Crystal & Symmetry & Case & Method & Result \\
\hline
Cr3 Hg2 O8 & P4bm, tetragonal & - & PBE+U & atomic volume 23 Å^3/atom \\
As1 Ga1 In1 P1 & Pm, monoclinic & under biaxial strain of -1.5% in the (100) plane & HSE06@PBE & calculated band gap 1.1 eV \\
InAlSb2 & P3m1 & - & CHGNet 0.3.0 (machine-learned potential) & atomic volume 33 Å^3/atom \\
TaNbW2O8 & Pm & - & r2SCAN meta-GGA & average DOS within approximately ±0.4 eV of the Fermi level 0.361 states/eV per atom \\